MgAl₂O₄ spinel, Pt replacing Mg, sublattice concentration 1/8 by r2SCAN => lattice constant a 8.124 Å, mean distance from the doped site to its 4 nearest neighbours 2.086 Å, change in volume per atom 1.483 %
VCo₃ (#221), Mo replacing vanadium, sublattice concentration 1/8 by r2SCAN => lattice constant a 3.486 Å, mean distance from the doped site to its 12 nearest neighbours 2.486 Å, change in volume per atom 0.877 %
YPt₉Ga₂ (#123) by r2SCAN => lattice constant a 3.990 Å, lattice constant c 11.83 Å
Hf₂SnS₄Se₂ (#156), As replacing S (site 4 of 4), sublattice concentration 1/16 by r2SCAN+D3(BJ) => lattice constant a 3.693 Å, lattice constant c 17.91 Å, mean distance from the doped site to its 3 nearest neighbours 2.649 Å, change in volume per atom -0.444 %